Computed values

We ran PBEsol ΔSCF on r2SCAN geometries on the Hf-Y pair (Hf_Al–Y_Al) in AlN (charge +1, atom: N with 2 Al at 1.88 Å, 1 Hf at 2.02 Å and 1 Y at 2.19 Å, 2.0 Å from the defect) (remark: such values missed their lab check) and found that its N 1s core-level shift relative to the perfect crystal is 0.34 eV.

We ran HSE06 ΔSCF on r2SCAN+rVV10 geometries on an N atom (in C4H10N; bonded to 2 C, and to 2 Zn of the surface) of the adsorbed product of the step SiH2(NEt2)2 → SiH2(NEt2)* + NEt2* on pristine (10-10)-oriented slab of wurtzite-phase ZnO (coverage 0.75 per nm²) (remark: not checked against measurements; the product may have lower forms) and found that its core-level N 1s binding-energy shift relative to N bonded to 2 C and Si in gaseous SiH2(NEt2)2 is -0.42 eV.

When an N atom (in C10H26MoN3O; bonded to 2 C and Mo) of the adsorbed product of the step O-Mo(NtBu)2(NMe2)* + H2O → O-Mo(NtBu)(NHtBu)(NMe2)(OH)* (earlier: Mo(NtBu)2(NMe2)2 binds at O-H and loses NMe2 as HNMe2) on α-cristobalite SiO2(101) with 4.9 single silanols per nm² (coverage 0.61 per nm²) is calculated with HSE06 ΔSCF on r2SCAN+rVV10 geometries (remark: not checked against measurements; the product may have lower forms), the N 1s core-level BE shift referenced to N bonded to 2 C and Mo in the isolated Mo(NtBu)2(NMe2)2 precursor is 1.16 eV.

We ran r2SCAN ΔSCF on HSE06 geometries on an N atom (bonded to 3 Ga at 1.87 to 1.98 Å and 1 Al at 1.94 Å; 3.3 Å from the defect's centre; 4.2 Å into the Al0.25Ga0.75N from the interface at the N face (000-1) of GaN) at an N vacancy (charge +3; 4.1 Å into the Al0.25Ga0.75N from the interface at the N face (000-1) of GaN) in a stack of fully strained Al0.25Ga0.75N on (0001) GaN (remark: atoms' shifts narrowly missed their lab check; one small model of the interface; the alloy is an ordered stand-in; includes this model's interface dipole) and found that its shift in the nitrogen 1s core-electron binding energy from its mean inside the pristine GaN is 1.24 eV.

When an N atom (bonded to 3 Si at 1.77 to 1.81 Å; 4.6 Å from the defect's centre; 5.2 Å into the amorphous Si3N4 from the other interface) at an N vacancy (charge 0; spin moment 1 μB; 6.2 Å into the amorphous Si3N4 from the interface) in a stack of SiO2 on the Si3N4 substrate is calculated with PBEsol ΔSCF on HSE06 geometries (remark: atoms' shifts narrowly missed their lab check; one small model of the interface; the mean of any spin-split line), the ΔBE (N 1s, same atom, with defect minus without) is 0.24 eV.

When an N atom (bonded to H and 2 Si, and to In of the surface) of intact adsorbed SiMe3(NHSiMe3) on bare InP(110) (coverage 0.68 per nm²) is calculated with r2SCAN ΔSCF on r2SCAN+rVV10 geometries (remark: not checked against measurements), the N 1s core-level shift with respect to N with H and 2 Si neighbors in free SiMe3(NHSiMe3) is 0.40 eV, the initial-state part of the N 1s shift (relative to N bonded to H and 2 Si in gaseous SiMe3(NHSiMe3)) is 2.34 eV and the final-state (screening) part of the N 1s shift (relative to N bonded to H and 2 Si in gaseous SiMe3(NHSiMe3)) is -1.94 eV.

We ran PBEsol ΔSCF on r2SCAN geometries on Be on Ga's site next to interstitial F in wurtzite GaN in P63mc (charge 0, atom: N with 1 F at 1.54 Å and 3 Ga at 1.94 to 2.00 Å, 1.5 Å from the defect) (remark: such values missed their lab check; less sure, as charge may have moved towards the hole) and found that its N 1s core-level shift relative to the perfect crystal is 1.65 eV.

We ran PBEsol ΔSCF on r2SCAN geometries on the La-N pair (La_Zr–N_O) in baddeleyite (ZrO2) (charge 0, on the O site with 4 Zr at 2.15 to 2.27 Å, atom: N with 1 O at 1.52 Å, 3 Zr at 2.11 to 2.38 Å and 1 La at 2.48 Å, part of the defect) (remark: such values missed their lab check) and found that its N 1s XPS chemical shift vs. N on the O site (q = -1) is 2.83 eV.

When an N atom (in C4H12N2Si; bonded to 2 C and Si, and to Ir of the surface) of reacted SiH2(NMe2)2 (split into C4H12N2Si (on Ir and O), H (on O) and H (on Ir)) on (2×2)-O_fcc/Ir(111) at θ_O = 0.25 (coverage 0.98 per nm²) is calculated with PBEsol ΔSCF on r2SCAN+rVV10 geometries (remark: not checked against measurements; other products may be lower), the core-level N 1s binding-energy shift (relative to N bonded to 2 C and Si in gaseous SiH2(NMe2)2, after adding the adsorbate-free surface's work function) is 0.59 eV.

When an N atom (in N2O; bonded to N and O) of reacted N2O (turned into CH3N2O (with CH3 from the slab, on Si)) on Si(111), with one CH3 on each top Si atom (coverage 0.87 per nm²) is calculated with r2SCAN ΔSCF on r2SCAN+rVV10 geometries (remark: not checked against measurements; other products may be lower; less sure, as electrons probably drifted into a level that the hole pulls down), the core-level N 1s binding-energy shift (relative to N bonded to N and O in gaseous N2O) is -7.90 eV and the final-state (screening) part of the N 1s shift (relative to N bonded to N and O in gaseous N2O) is -4.53 eV.

When an N atom (in NH2; bonded to 2 H, and to 2 Cu of the surface; one of 2 alike) of the adsorbed product of the step N2H4 → NH2* + NH2* (N2H4 dissociates at its N-N bond) on clean Cu(111) surface (coverage 1.14 per nm²) is calculated with RPBE ΔSCF on r2SCAN+rVV10 geometries (remark: not checked against measurements; the product may have lower forms), the work-function-corrected N 1s BE shift (adsorbate-free surface Φ added) relative to N bonded to 2 H and N in gas-phase N2H4 is -3.70 eV.

We ran r2SCAN ΔSCF on HSE06 geometries on an N atom (bonded to 1 H at 1.03 Å and 3 Si at 1.87 to 1.96 Å; bonded to the added H; 0.9 Å into the 4H-SiC from the interface at the C face (000-1) of 4H-SiC) at interstitial H (charge +1; 0.1 Å into the amorphous SiO2 from the interface at the C face (000-1) of 4H-SiC) in a stack of nitrided SiO2 on the polar faces of 4H-SiC (remark: atoms' shifts narrowly missed their lab check; one small model of the interface) and found that its ΔBE (N 1s, same atom, with defect minus without) is 2.64 eV.

When an N atom (bonded to 4 Ga at 1.87 to 1.97 Å; 3.1 Å from the defect's centre; 1.7 Å into the GaN from the interface at the Ga face (0001) of GaN) at an N vacancy with added F (charge +2; 1.3 Å into the GaN from the interface at the Ga face (0001) of GaN) in a stack of Al2O3-covered GaN(0001) is calculated with r2SCAN ΔSCF on HSE06 geometries (remark: atoms' shifts narrowly missed their lab check; one small model of the interface; the glass has partly ordered), the ΔBE (N 1s, same atom, with defect minus without) is 0.95 eV.

We ran r2SCAN ΔSCF on HSE06 geometries on an N atom (bonded to 1 Si at 1.88 Å and 3 Ga at 1.91 to 1.97 Å; bonded to the added Si; 1.5 Å into the GaN from the interface at the Ga face (0001) of GaN) at a Ga dangling bond (backed by three N) with Si in place of the Ga (charge 0; 0.6 Å into the GaN from the interface at the Ga face (0001) of GaN) in a stack of polar-oriented GaN with SiO2 overlayers (remark: atoms' shifts narrowly missed their lab check; one small model of the interface) and found that its shift in the nitrogen 1s core-electron binding energy from its mean inside the pristine GaN is -0.27 eV.

We ran PBEsol ΔSCF on r2SCAN+rVV10 geometries on an N atom (bonded to 2 C and Si, and to Si of the surface) of intact adsorbed SiH2(NEt2)2 on bare Pnma-NiSi(010) (shortest cell edge along b) (coverage 0.44 per nm²) (remark: not checked against measurements; the thin slab distorts; the surface is metastable, as it has a lower form) and found that its core-level N 1s binding-energy shift (relative to N bonded to 2 C and Si in gaseous SiH2(NEt2)2, after adding the adsorbate-free surface's work function) is 0.77 eV.

When an N atom (in C4H13HfN2O; bonded to 2 C and Hf; accepting an H bond from O; one of 2 alike) of the adsorbed product of the step O-Hf(NMe2)3* + H2O → O-Hf(NMe2)2(OH)* + HNMe2 (earlier: Hf(NMe2)4 binds at O-H and loses NMe2 as HNMe2) on hydroxyl-covered hexagonal La2O3(0001) bearing 10.0 OH groups per square nanometer (coverage 0.83 per nm²) is calculated with r2SCAN ΔSCF on r2SCAN+rVV10 geometries (remark: not checked against measurements; one of several forms of this termination; the surface is metastable, as it has a lower form; the product may have lower forms; a little less sure, as it converged slowly), the core-level shift (CLS) of N 1s referenced to the N atom with 2 C and one Hf as nearest neighbors in an isolated Hf(NMe2)4 molecule is -2.04 eV and the N 1s BE shift, final-state part (ref. N bonded to 2 C and Hf in TDMAH gas) is -0.83 eV.